Calculations on Hg4SSe2Te (Pmm2) (at 2 GPa) with Stillinger-Weber (force field) yield a cell volume per atom of 28 Å3/atom.